Q: What does r2SCAN+rVV10 give for the band of the antisymmetric C-H stretch of CH3 bonded to Si (6 modes per cell) at the reacting site before the step O-SiMe3* + SiH2Cl2 → O-SiH2Cl* + SiMe3Cl (earlier: SiMe3(NMe2) binds at O-H and loses NMe2 as HNMe2) on Q³ α-cristobalite SiO2(101) surface (4.9 SiOH nm⁻²) (computational cell 1.6 nm² in area) (remark: such values missed their lab check in r2SCAN+rVV10)?
A: The intensity-weighted centroid of the harmonic frequencies is 3094 cm-1, the anharmonicity-corrected wavenumber (Morse model) is 2968 cm-1 and the harmonic band position after H → D exchange is 2288 cm-1.

Q: What does RPBE at r2SCAN's lattice give for a defect pair of a germanium-site vacancy and an oxygen interstitial defect in zinc-blende SiGe (an ordered alloy, charge 0, C2v symmetry, local vibrational mode: the 3rd highest of 5, mostly of atoms other than the defect's O)?
A: The harmonic wavenumber for a supercell of 64 lattice sites with single-k-point sampling is 418 cm-1.

Task: estimate the rev-vdW-DF2 result for the band of the O-H stretch of OH bonded to Hf (one mode per cell) at the reacting site before the step O-H* + SiMe3(NMe2) → O-SiMe3* + HNMe2 on a-HfO2 terminated by OH at an areal density of 6.7 nm⁻² (computational cell 1.2 nm² in area) (remark: such values missed their lab check in r2SCAN+rVV10; one small patch, and a learned potential made the glass).
Answer: harmonic frequency 3721 cm-1

Task: estimate the HSE06 at r2SCAN's lattice result for a defect pair of substitutional boron on the magnesium site and substitutional nitrogen on the oxygen site in MgO (charge 0, Cs symmetry, local vibrational mode: the 3rd highest of 4) (remark: its lab check passed, but had no case like this).
Answer: harmonic vibrational frequency 840 cm-1